{"compound": "CsRbHfCl2I4", "space_group": "Cm", "method": "r²SCAN", "mean distance from Rb to its 11 nearest neighbours [Å]": 3.968, "mean distance from Cs to its 11 nearest neighbours [Å]": 3.973}